crystal & symmetry & case & method & remark & result \\
\hline
ReMnAl2Si2 & P-4m2, no. 115 & - & PBEsol & not the ground state & atomic volume 14.9 Å^3/atom \\
AgCrTaO5 & C2/c, no. 15 & - & PBE+U & - & atomic volume 14.2 Å^3/atom \\
MoSeTe & P-6m2, no. 187 & -3% biaxial strain parallel to (0001) & r2SCAN+D3(BJ) & - & calculated smallest direct gap 0.901 eV \\
Ag2GaAlO4 & P-3m1, no. 164 & - & MACE-MPA-0 (machine-learned potential) & without LO-TO splitting & top zone-centre optical mode 656 cm^-1 \\
NbZr2N3 & P-3m1, no. 164 & - & PBEsol & - & electronic density of states near the Fermi level (within about 0.2 eV) 0.375 states/eV per atom; isotropically averaged Drude plasma energy 8.010 eV; unscreened plasma energy in the basal plane 8.165 eV; c-axis Drude plasma frequency 7.691 eV; (ρλ)_avg over directions 7.025 10⁻¹⁶ Ω m²; resistivity–mean free path product in the basal plane 6.590 10⁻¹⁶ Ω m² \\
CuAu-ordered Ga0.5Al0.5N & - & - & LDA & doubtful: it includes the strain energy of another functional's geometry & E − E(Pmn21) 10.34 meV atom⁻¹ \\
LuCeSn6 & P4/mmm, no. 123 & - & SevenNet-0 (machine-learned potential) & - & atomic volume 26.2 Å^3/atom \\
Mg6WSO12 & R-3, no. 148 & - & PET-OMAD-S (machine-learned potential) & - & lowest zone-center optical phonon frequency (negative if imaginary) 147.2 cm^-1 \\